First-principles data

When Ba4Se3S (space group Pm-3m) is calculated with LAK, the mean atomic volume is 36.9 Å³ per atom.